SrCu₂O₄ in I4₁/a, element: O
functional: r²SCAN
surface oxygen vacancy formation energy: 1.34 eV

Y₅Mg₂₄ in I4̄3m
functional: r²SCAN
calculated band gap E_g: 0.00 eV

Tm3Bi13O24 in R3, (11-20) surface
functional: r²SCAN
remark: perhaps lowered by a distortion
surface energy per unit area: 0.50 J m-2

Zn16PbGe15Sb31I in P1
functional: HSEsol
magnetic moment per atom: 0.00 μB/atom

RbSnBi in P63mc
functional: r2SCAN+rVV10
magnetic moment per atom: 0.00 μB/atom

(001)-oriented Na₃BeZn₂P₃ surface in Cmcm
functional: r²SCAN
surface energy per unit area: 0.57 J m-2

La₂O₂Te in I4/mmm, Sb_Te defect
functional: r2SCAN, against HSE06's band edges
acceptor ionization energy ΔE_A from the valence band edge: 0.97 eV
deepest defect level measured from the nearest band edge: 0.97 eV
defect emission peak energy: 1.38 eV
classical capture barrier height in the configuration coordinate diagram: 1.12 eV

CuNi₂Te₂ in Pmm2
functional: r2SCAN+rVV10
modulus of rigidity: 42 GPa
Young's modulus: 109 GPa

ordered PtIn₀.₅Ga₀.₅ in P2₁/m
functional: r²SCAN
magnetic moment per atom: 0.00 μB/atom

BiSbO4 in Pnna
functional: the study of doping limits (r2SCAN, against HSE06's band edges)
n-type doping limit below the CBM: 0.05 eV

B₁₇PN₁₈ in P6̄m2
functional: HSE06+D3
calculated band gap E_g: 3.95 eV

Ti₁₇O₃₂ in Imm2
functional: r²SCAN
remark: the magnetic order is undecided
magnetic moment per atom: 0.01 μB/atom

Na₄Zr₄In₃N₂ in P3m1
functional: r2SCAN+rVV10
formation energy from the elements: -0.75 eV per atom

MgIn₂S₄ in Imma
functional: r2SCAN+rVV10
mass per unit volume: 4.12 g/cc
decomposition energy (negative if stable): -7 meV per atom
crystal binding energy relative to isolated atoms: 3.83 eV per atom
experimental value: MgIn2S4 (spinel, Fd-3m): density = 4.132 g/cm³ (X-ray density)

AuSbP₂ in I4̄2d
functional: r²SCAN
mass per unit volume: 6.63 g/cc
decomposition energy (negative if stable): 243 meV per atom
crystal binding energy relative to isolated atoms: 3.04 eV per atom
N(E_F): 0.12 per eV per atom

MgRu₂S₃ in I4/mmm
functional: r²SCAN
modulus of rigidity: 32 GPa
Young's modulus: 81 GPa

Ag₂₄BiO₄(PO₄)₇ in I23
functional: HSEsol
formation energy from the elements: -1.05 eV per atom

BaMgBeAl₂N₄ in P4₂/m
functional: r²SCAN
mass per unit volume: 4.41 g/cc
crystal binding energy relative to isolated atoms: 4.94 eV per atom

Pb₂Sb₃O₉Br in P3̄
functional: r2SCAN+rVV10, for its lowest face
γ_s: 0.11 J m-2
surface IP: 7.35 eV

ordered W₀.₈₇₅Mo₀.₁₂₅Se₂ in P6̄m2
functional: r2SCAN+rVV10
atomic volume: 20.7 Å^3/atom

La₄Co₃AlO₁₂ in R3̄c
functional: r2SCAN+U
calculated band gap E_g: 1.67 eV

(011̄2)-oriented NiPt surface in R3̄m
functional: r²SCAN
surface energy per unit area: 1.79 J m-2

VAsO₃ in Pnma
functional: r2SCAN+U
mass per unit volume: 5.31 g/cc
decomposition energy (negative if stable): 106 meV per atom

SrLaMgAsO6 in R3
functional: r²SCAN
formation energy from the elements: -2.82 eV per atom

(105)-oriented Cd₂Pb₃Bi surface in I4₁/amd
functional: r²SCAN
surface energy per unit area: 0.35 J m-2

Mn₄Ni₅Al₃ in P3m1
functional: r²SCAN
modulus of rigidity: 63 GPa
Young's modulus: 164 GPa

Cs₂PtTe₂S in P2₁/m
functional: r2SCAN+rVV10
atomic volume: 35.4 Å^3/atom

HfNi in Pnma
functional: r²SCAN
current spin polarization P (majority minus minority): 0.00 %
lowest Drude plasma frequency in any crystal direction: 2.53 eV
free-carrier plasma frequency along the direction where it is highest: 3.12 eV
ρ_0λ: 16.7 10⁻¹⁶ Ω m²
minimum ρλ over the transport axes: 13.8 10⁻¹⁶ Ω m²
resistivity–mean free path product along the least favorable axis: 21.5 10⁻¹⁶ Ω m²

Ti2OsO6 in P42/mnm
functional: r²SCAN
B_0: 250 GPa

CsNbB₂O₆ in Pmn2₁
functional: r²SCAN
formation energy from the elements: -2.71 eV per atom

Na₂NiPt₂Si₃ in P3m1
functional: r2SCAN+rVV10
modulus of rigidity: 12 GPa
Young's modulus: 34 GPa

Pb2WO5 in C2/m
functional: r²SCAN
magnetic moment per atom: 0.00 μB/atom